First-principles data

SnAgAsTe3 (space group P21/m, no. 11) | HSE06 + SOC | intrinsic carrier density at 300 K 8.1e+14 cm^-3 | intrinsic carrier density at 600 K 6.2e+17 cm^-3 | intrinsic carrier density at 900 K 7.6e+18 cm^-3
α-stannous tungstate | r²SCAN + SOC (remark: The undoped crystal's own electrons and holes change the coefficient by 10 μV/K or more up to 10¹⁸ per cm³ at 900 K, and the second set's often at heavier doping and lower temperature too. Those values hang on the gap, and on giving electrons and holes the same relaxation time. r2SCAN usually makes a gap too narrow. HSE06 gives these bands a gap of 2.05 eV) | intrinsic carrier density at 900 K 7.1e+16 cm^-3
Mg2TiTa2N6 (space group C2/m) | HSE06 + SOC | intrinsic carrier density at 900 K 3.1e+15 cm^-3
Cu2SiS3 (space group Imm2, no. 44) | r²SCAN + SOC (remark: The undoped crystal's own electrons and holes change the coefficient by 10 μV/K or more up to 10¹⁹ per cm³ at 600 K and up to 10²⁰ at 900 K, and the second set's often at heavier doping and lower temperature too. Those values, of which some even have their sign reversed, hang on the gap, and on giving electrons and holes the same relaxation time. r2SCAN usually makes a gap too narrow. HSE06 gives these bands a gap of 1.14 eV) | intrinsic carrier density at 300 K 1.8e+16 cm^-3 | intrinsic carrier density at 600 K 2.6e+18 cm^-3 | intrinsic carrier density at 900 K 1.8e+19 cm^-3
Ru3Nb2Ge2 (space group R3m, no. 160) | r²SCAN + SOC (remark: The undoped crystal's own electrons and holes change the coefficient by 10 μV/K or more up to 10¹⁸ per cm³ at 300 K, up to 10¹⁹ at 600 K and up to 10²⁰ at 900 K, and the second set's often at heavier doping and lower temperature too. Those values, of which some even have their sign reversed, hang on the gap, and on giving electrons and holes the same relaxation time. HSE06 gives these bands a gap of 0.69 eV) | intrinsic carrier density at 300 K 1.6e+17 cm^-3 | intrinsic carrier density at 600 K 6e+18 cm^-3 | intrinsic carrier density at 900 K 2.8e+19 cm^-3
SnPb3Te4 (space group Pm-3m, no. 221) | HSE06 + SOC | intrinsic carrier density at 300 K 4.1e+18 cm^-3 | intrinsic carrier density at 600 K 9.2e+18 cm^-3 | intrinsic carrier density at 900 K 1.9e+19 cm^-3
TaBaS3 (space group P63/mmc, no. 194) | r²SCAN + SOC (remark: The undoped crystal's own electrons and holes change the coefficient by 10 μV/K or more up to 10²¹ per cm³ at 300 K, up to 10²¹ at 600 K and up to 10²¹ at 900 K, and the second set's often at heavier doping and lower temperature too. Those values, of which some even have their sign reversed, hang on the overlap, and on giving electrons and holes the same relaxation time. r2SCAN can close a real gap) | intrinsic carrier density at 300 K 7.5e+20 cm^-3 | intrinsic carrier density at 600 K 7.9e+20 cm^-3 | intrinsic carrier density at 900 K 8.6e+20 cm^-3
CdCu2GeTe3Se (space group Cm, no. 8) | r²SCAN + SOC (remark: The undoped crystal's own electrons and holes change the coefficient by 10 μV/K or more up to 10¹⁹ per cm³ at 300 K, up to 10²⁰ at 600 K and up to 10²⁰ at 900 K, and the second set's often at heavier doping and lower temperature too. Those values, of which some even have their sign reversed, hang on the gap, and on giving electrons and holes the same relaxation time. r2SCAN usually makes a gap too narrow. HSE06 gives these bands a gap of 0.52 eV) | intrinsic carrier density at 300 K 2.4e+18 cm^-3 | intrinsic carrier density at 600 K 1.1e+19 cm^-3 | intrinsic carrier density at 900 K 2.8e+19 cm^-3
CoAuS2 (space group R-3m) | r²SCAN + SOC (remark: The undoped crystal's own electrons and holes change the coefficient by 10 μV/K or more up to 10¹⁹ per cm³ at 600 K and up to 10²⁰ at 900 K, and the second set's often at heavier doping and lower temperature too. Those values, of which some even have their sign reversed, hang on the gap, and on giving electrons and holes the same relaxation time. r2SCAN usually makes a gap too narrow. HSE06 gives these bands a gap of 1.19 eV) | intrinsic carrier density at 300 K 4.8e+15 cm^-3 | intrinsic carrier density at 600 K 1.4e+18 cm^-3 | intrinsic carrier density at 900 K 1.4e+19 cm^-3
SrNiC2 (space group Amm2) | r²SCAN + SOC (remark: The undoped crystal's own electrons and holes change the coefficient by 10 μV/K or more up to 10¹⁹ per cm³ at 300 K, up to 10²⁰ at 600 K and up to 10²¹ at 900 K, and the second set's often at heavier doping and lower temperature too. Those values, of which some even have their sign reversed, hang on the gap, and on giving electrons and holes the same relaxation time. r2SCAN usually makes a gap too narrow. HSE06 gives these bands a gap of 0.51 eV) | intrinsic carrier density at 300 K 4.9e+18 cm^-3 | intrinsic carrier density at 600 K 5.1e+19 cm^-3 | intrinsic carrier density at 900 K 1.5e+20 cm^-3
BiOS (space group I4/mmm, no. 139) | HSE06 + SOC | intrinsic carrier density at 600 K 1.6e+16 cm^-3 | intrinsic carrier density at 900 K 5.5e+17 cm^-3
PtSnSe4 (space group P2/m) | r²SCAN + SOC (remark: The undoped crystal's own electrons and holes change the coefficient by 10 μV/K or more up to 10¹⁸ per cm³ at 600 K and up to 10¹⁹ at 900 K, and the second set's often at heavier doping and lower temperature too. Those values hang on the gap, and on giving electrons and holes the same relaxation time. r2SCAN usually makes a gap too narrow. HSE06 gives these bands a gap of 0.86 eV) | intrinsic carrier density at 300 K 1.3e+15 cm^-3 | intrinsic carrier density at 600 K 7e+17 cm^-3 | intrinsic carrier density at 900 K 7.7e+18 cm^-3
Bi2SeS2 (space group R-3m, no. 166) | r²SCAN + SOC (remark: The undoped crystal's own electrons and holes change the coefficient by 10 μV/K or more up to 10¹⁹ per cm³ at 600 K and up to 10²⁰ at 900 K, and the second set's often at heavier doping and lower temperature too. Those values, of which some even have their sign reversed, hang on the gap, and on giving electrons and holes the same relaxation time. r2SCAN usually makes a gap too narrow. HSE06 gives these bands a gap of 0.62 eV) | intrinsic carrier density at 300 K 3.9e+15 cm^-3 | intrinsic carrier density at 600 K 8.9e+17 cm^-3 | intrinsic carrier density at 900 K 7.8e+18 cm^-3
Cd2P3I (space group C2/c, no. 15) | HSE06 + SOC | intrinsic carrier density at 900 K 1.2e+15 cm^-3
PtRb2As2 (space group Cmcm, no. 63) | HSE06 + SOC | intrinsic carrier density at 600 K 4.8e+15 cm^-3 | intrinsic carrier density at 900 K 3.2e+17 cm^-3
VAg5S4F2 (space group Amm2, no. 38) | r²SCAN + SOC (remark: The undoped crystal's own electrons and holes change the coefficient by 10 μV/K or more up to 10¹⁹ per cm³ at 600 K and up to 10²⁰ at 900 K, and the second set's often at heavier doping and lower temperature too. Those values hang on the gap, and on giving electrons and holes the same relaxation time. r2SCAN usually makes a gap too narrow. HSE06 gives these bands a gap of 1.10 eV) | intrinsic carrier density at 300 K 1.2e+16 cm^-3 | intrinsic carrier density at 600 K 2.5e+18 cm^-3 | intrinsic carrier density at 900 K 2e+19 cm^-3